Calculated properties

r2SCAN run on tetragonal TaMnPt2 [P4/mmm] finished: absolute local spin moment on Ta including SOC = 0.69 μ_B, absolute local spin moment on Mn including SOC = 3.11 μ_B, net μ_spin (SOC) = 2.04 μB per formula unit